Calculated properties

According to PBE0-D3(BJ)/SMD//B3LYP-D4, the aqueous cleavage of the Si-O bond of Si(CH3)(OH)2-OSiH3 (a cluster model of a low-k organosilicate) by water (helped by HF) (3 further explicit waters, etchant at 1 mol/L, direct path with no adduct) (remark: this method missed its lab check; the change with temperature is unreliable) has a lg(k/s⁻¹) per bond from Eyring theory at 80 °C and c(etchant) = 1 mol/L of -2.7.

According to r²SCAN-D4//ωB97X-D3(BJ), the gas-phase dissociation InMe2(SMe) → InMe(SMe) + CH3 (remark: not checked against measurements) has a bond dissociation energy (BDE) at 0 K of 2.37 eV.

According to PBEsol ΔSCF on r²SCAN+rVV10 geometries, a surface Hf atom (bonded to 6 O, and to N of the adsorbate; 3.2 Å below the adsorbate-free surface's top heavy atom) beside intact adsorbed SiMe2(NMe2)2 on amorphous HfO2 with 6.7 OH per nm² (coverage 0.84 per nm²) (remark: its lab check passed, but had no case like this; one small patch, and a learned potential made the glass; less sure for a transition metal in a compound) has a Hf 4f7/2 relative binding energy (substrate line set to zero) of 0.23 eV.

According to r2SCAN, the hydrogen-vacancy pair (H_i–Va_O) in wurtzite ZnO (spin magnetic moments of 0 and 1 μB in charge states +3 and +2, respectively, metastable in charge state +3) (remark: one charge is never the lowest (negative U); the pair isn't bound at some charges; one vibration describes it poorly; such barriers missed their lab check, and real ones can be far lower) has a ΔE_b for hole capture, q = +2 (classical, from potential energy curves along the configuration coordinate) of 0.15 eV.

According to transition-state theory on rev-vdW-DF2//r²SCAN+rVV10, the reaction Hf(MeCp)2Me(OMe) → Hf(MeCp)2(OMe)* + Me* (Hf(MeCp)2Me(OMe) = methoxo(methyl)bis(methylcyclopentadienyl)hafnium) at a full inhibitor layer of (dimethylamino)trimethylsilane (bound by SiMe3(NMe2) → SiC5H14N* + ½ H2; 2.0 per nm²) on bare tungsten(110) (supercell area 1.48 nm², p_gas = 10 Pa) (remark: not checked against measurements; a product has no bond to the surface, and might desorb; an unconfirmed saddle; the inhibitors move aside, over an unknown barrier; with estimated vibrations) has a log10 of the net turnover frequency in s⁻¹ at 150 °C, neglecting competing reactions of -20.4, a log10 of the net turnover frequency in s⁻¹ at 250 °C, neglecting competing reactions of -17.5 and a log10 of the net turnover frequency in s⁻¹ at 350 °C, neglecting competing reactions of -16.6.

According to RPBE//r²SCAN+rVV10, the reaction HF(g) → HF(surface, split or whole) on Si(110), with one H on each top Si atom, after adsorbing 2.4 HF per nm² (1.25 nm² cell) (remark: r2SCAN+rVV10 missed its lab check on metals; a rebuilt layer, which a real surface needn't reach) has a mean differential reaction energy over the range from zero to this coverage of -0.67 eV and a mean energy of reaction for raising the coverage from 1.6 per nm² to this value of -0.74 eV.

According to r²SCAN-D4//ωB97X-D3(BJ), an intermediate of the gas-phase silylation Mo(CH2CHCH2)Cp(CO)2 + Si2H6 → Mo(SiH3)Cp(CO)2 + SiH3CH2CHCH2 (singlet, whose only reacting bonds are the old Mo-C and the new Mo-Si, off the path) (remark: not checked against measurements) has a relative enthalpy at 298 K (vs. separated reactants) of 84.8 kJ mol⁻¹.

According to CCSD(T)//ωB97X-D3(BJ), the gas-phase ion-pair formation e⁻ + GeH2Me → GeH2⁺ (as loosely held pieces) + CH3⁻ + e⁻ (remark: not checked against measurements) has a thermodynamic threshold (T = 0 K) of 10.97 eV.